Computed values

Formula & Symmetry & Functional & Calculated band gap [eV] \\
\hline
monoclinic SnSiGeO6 & P2 & TPSS & 3.4 \\
orthorhombic KLaZr2O6 & Pmma & HSE06@PBE & 5.3 \\
BiSeCl & Pnma & HSE06@PBE & 2.2 \\
trigonal Pb2SnHf3O9 & P-3m1 & r2SCAN & 2.6 \\